Computed values

| Compound | Space group | System | Method | Remark | Energy of substitution [eV] |
|---|---|---|---|---|---|
| cubic Ba2TiSnO6 | Fm-3m | substitutional Ga impurity at the Sn site (Ga(Sn)), 1/4 substitution | r²SCAN | - | 1.67 |
| Al4PAs3 | R3m | O substituting for P, 1 in 4 | PBEsol | - | -1.40 |
| Ge3As4 | P31c | C substituting for As (site 2 of 4), 1 in 16 | PBE | doubtful: it includes the strain energy of another functional's geometry | 2.15 |
| AuLi3 | Fm-3m | Ni substituting for Au, 1 in 8 | PBE | - | 2.01 |
| Ta2SSe3 | P3m1 | Br substituting for Se (site 3 of 3), 1 in 12 | r2SCAN+D3(BJ) | - | -0.62 |
| orthorhombic LiC6 | Cmmm | substitutional N impurity at the C site (N(C)), 1/24 substitution | MACE-MPA-0 (machine-learned potential) | - | 0.69 |
| monoclinic PtSeTe | Cm | substitutional Sb impurity at the Te site (Sb(Te)) (site 1 of 3), 1/9 substitution | PBEsol | - | -0.02 |
| monoclinic As2S3 | C2/m | substitutional Si impurity at the As site (Si(As)) (6-fold site), 1/12 substitution | LDA | doubtful: it includes the strain energy of another functional's geometry | -0.79 |